DFT results

Calculations on Y4Co2Pd (C2/m, #12) with vdW-DF-C09 yield a calculated band gap of 0.00 eV.

Calculations on the (101) surface of SrNi4Ga2 (I4/mcm) (10.5 Å film) with hybrid DFT (HSE06) yield a calculated band gap of 0.00 eV.

Calculations on IrNiO4 (P2/c, #13) with hybrid DFT (HSE06) yield a calculated band gap of 0.00 eV.

Calculations on a (010) slab of cesium selenide (Fdd2, #43) (4.8 Å thick layer) with hybrid DFT (HSE06) yield a calculated band gap of 2.19 eV.